compound; space group; theory; remark; magnetic moment [μB per atom]
Ca4SbBr5; P2/m, #10; r²SCAN+rVV10; -; 0.0
Na3CaB6C6; P312, #149; DFT (r2SCAN); -; 0.0
CsLiMg3Bi2Se; Aem2; r²SCAN+rVV10; -; 0.0
LuHf3C4; Cmmm; DFT (r2SCAN); -; 0.0
NaPt3P; P4/nmm; DFT (PBEsol); -; 0.0
ordered Sr0.5Ca0.5O2; C2, #5; r²SCAN+rVV10; -; 0.0
barium calcium oxide Ba2CaO3; P-3m1, #164; DFT (r2SCAN); -; 0.0
indium antimonide InSb2; P4/mmm, #123; r²SCAN+rVV10; -; 0.0
CaGe; Cmcm; DFT (r2SCAN); -; 0.0
niobium vanadium oxide Nb11VO12; I4/mmm, #139; r²SCAN+U; -; 0.1
sodium holmium telluride NaHoTe2; R-3m, #166; r²SCAN+rVV10; 4f moments left out; 0.0
FeGaBP3O12; P63, #173; r²SCAN+U; -; 0.0
Mn-Ni-Al compound Mn4Ni2Al3; I4/mmm, #139; DFT (r2SCAN); -; 0.0
calcium mercury arsenide Ca2HgAs2; Cmc21, #36; hybrid DFT (HSE06); -; 0.0
magnesium titanium oxide MgTi3O; P4/mmm, #123; DFT (r2SCAN); -; 0.0
strontium osmium rhodium boride SrOs3RhB4; P2, #3; DFT (r2SCAN); -; 0.0